Calculated properties

formula, case, method, mean nearest-neighbour distance [angstrom], thickness between the outermost atoms [angstrom], nearest-neighbour distance from a substitution site to the rest of the slab [angstrom]
In3Te2, "(11-20) film, about 9 Å thick, with Ga for the outermost In", DFT (PBEsol), 2.941, 6.825, 2.935